HISS predicts that the (101̄1) face of geikielite (MgTiO₃) (R3̄, #148) (16.7 Å slab) has an electron affinity (EA) of 1.99 eV.
r²SCAN+D3(BJ) gives an ultrathin sheet of Bi₂Se₂Te (R3m, #160) (1 layer thick) (remark: doubtful) an electron affinity (EA) of 4.40 eV.
r²SCAN predicts that the (11-20) surface of Ga3B2P3Sb2 (R3m) (5.6 Å film) has an electron affinity (EA) of 4.66 eV.
r²SCAN predicts that a (112̄0)-oriented Sr₂BiI surface (R3̄m, #166) (7.3 Å slab) has an electron affinity (EA) of 2.87 eV.
HSEsol predicts that a (001)-oriented LiAlH₄ surface (I4₁/a, #88) (7.8 Å slab) has an electron affinity (EA) of 1.95 eV.
HSE gives a (100)-oriented SrO₃ surface (Aea2, #41) (11.7 Å slab) an electron affinity (EA) of 0.81 eV.
HSE gives a (112̄0)-oriented Tl₂GeF₆ surface (P3̄m1, #164) (8.7 Å slab) an electron affinity (EA) of 2.66 eV.
vdW-DF2 gives the neutral V_Ti defect in a sheet of ZrTi₂Se₆ (calculated in a cell of 27 atoms) (remark: doubtful) an electron affinity (EA) of 5.42 eV.
HISS predicts that a (100)-oriented ordered InAs₀.₂Sb₀.₈ surface (Imm2, #44) (9.1 Å slab) has an electron affinity (EA) of 3.67 eV.
GGA-PBEsol predicts that a (110)-oriented Fr₂PdH₆ surface (Fm3̄m, #225) (12.8 Å slab) has an electron affinity (EA) of 1.71 eV.
HISS predicts that the (100) surface of MgTl2Cl4 (C2/m) (11.6 Å film) has an electron affinity (EA) of 2.75 eV.
vdW-DF3-opt2 gives a (100)-oriented MgAg₂GeS₄ surface (I4̄, #82) (5.6 Å slab) an electron affinity (EA) of 4.26 eV.
LDA+U+SOC gives an ultrathin sheet of UO₂Br (Cmcm, #63) (1 layer thick) (remark: doubtful) an electron affinity (EA) of 5.92 eV.
r²SCAN predicts that a (100)-oriented Ag₂SnTe₃ surface (Cmc2₁, #36) (13.5 Å slab) has an electron affinity (EA) of 4.31 eV.
rMS-RPBEl gives a (010)-oriented Ag₂HgGeS₃Se surface (Cm, #8) (15.9 Å slab) an electron affinity (EA) of 4.90 eV.
mTASK gives a (010)-oriented TiSi₂C₃ surface (Imm2, #44) (9.6 Å slab) an electron affinity (EA) of 4.71 eV.
MS-B86bl gives a (110)-oriented Na₂LiRhH₆ surface (Fm3̄m, #225) (5.1 Å slab) (remark: doubtful: the run may have ended in a false, metastable or unconverged electronic or spin state) an electron affinity (EA) of 2.37 eV.
rMGGAC predicts that an ultrathin sheet of ordered AuBr₀.₅I₀.₅ (remark: doubtful) has an electron affinity (EA) of 2.72 eV.
HSE12s gives a (001)-oriented KTlCl₄ surface (I4₁/a, #88) (3.8 Å slab) an electron affinity (EA) of 4.16 eV.
r²SCAN gives a (112̄0)-oriented RbAlPH surface (P6₃mc, #186) (7.9 Å slab) an electron affinity (EA) of 1.62 eV.
HSE12 predicts that a (100)-oriented InGa₂As₂Sb surface (I4̄m2, #119) (6.3 Å slab) has an electron affinity (EA) of 4.38 eV.
r²SCAN+D3(BJ) predicts that a (010)-oriented NaCNS surface (Pnma, #62) (10.0 Å slab) has an electron affinity (EA) of 1.26 eV.
mBEEF predicts that an ultrathin sheet of ordered Zr₀.₅Ti₀.₅SSe (P2/m, #10) (thickness of 2 layers) has an electron affinity (EA) of 5.87 eV.
DFT-LDA gives a (110)-oriented wurtz-stannite Li₂CdGeS₄ surface (10.2 Å slab) an electron affinity (EA) of 3.63 eV.
DFT-LDA predicts that a (100)-oriented LiCaAs surface (P4/nmm, #129) (10.5 Å slab) has an electron affinity (EA) of 2.34 eV.
r²SCAN+D3(BJ) predicts that an ultrathin sheet of PuI₃ (Cmcm, #63) (thickness of 2 layers) has an electron affinity (EA) of 5.31 eV.
GGA-PBEsol gives a (100)-oriented SrAg₂Te₂ surface (I4/mmm, #139) (8.4 Å slab) an electron affinity (EA) of 3.57 eV.
r²SCAN+D3(BJ) gives an ultrathin sheet of BiSbTe₃ (R3m, #160) (thickness of 3 layers) (remark: doubtful) an electron affinity (EA) of 4.44 eV.
HSE predicts that the (010) surface of HgGa2Se2 (C2/m) (7.5 Å film) has an electron affinity (EA) of 3.67 eV.
GGA-PBEsol predicts that a (112̄0)-oriented ordered Mg₀.₂₅Cd₀.₅Zn₀.₂₅Se surface (P3m1, #156) (8.4 Å slab) has an electron affinity (EA) of 4.05 eV.
r²SCAN gives a (112̄0)-oriented SrGeTeO₆ surface (P312, #149) (5.1 Å slab) an electron affinity (EA) of 3.61 eV.
vdW-DF predicts that a (010)-oriented ordered MgS₀.₂Se₀.₈ surface (Immm, #71) (5.4 Å slab) has an electron affinity (EA) of 2.81 eV.